Computed values

A neutral Mg-on-Ni antisite in Mg2Ni3B (space group R-3m) (24-atom cell, from the pure elements) was studied in hybrid DFT (HSE06) (remark: doubtful: it includes the strain energy of another functional's geometry), where its formation energy E_f equals 1.29 eV. Va_{Pb}^× (site 2 of 3) in Pb3SnS2Se2 (space group #25) (32-atom host supercell, chemical potentials taken from the elemental phases) was studied in optB88-vdW (remark: doubtful: it includes the strain energy of another functional's geometry), where its formation energy E_f equals 2.30 eV.